Simulation summary

HoNa₂S₄Tm (P2/m, #10) was studied in DFT-r2SCAN, where its mh* (∥ a) equals 0.69 m_0, its b-axis hole effective mass equals 0.70 m_0 and its hole effective mass mh* normal to the (001) plane equals 3.5 m_0.
In₃Mg₆Pd (P2₁/m, #11) was studied in DFT-r2SCAN, where its Pd 4d partial density of states at the Fermi level per eV per Pd atom equals 0.12, its In 5s partial density of states at the Fermi level per eV per In atom equals 0.10 and its In 5p partial density of states at the Fermi level per eV per In atom equals 0.46.
Within r2SCAN+U+rVV10, Br₆CsSnTi (C2, #5) is found to have a mean Bader charge on cesium atoms of 0.87 e, a mean Bader charge on titanium atoms of 1.81 e, a mean Bader charge on tin atoms of 1.20 e and a mean Bader charge on bromine atoms of -0.65 e.
AuInNi₂ (Fm3̄m, #225) was studied in DFT-r2SCAN, where its reflectance trough wavelength equals 440 nm and its dip reflectance equals 41 %.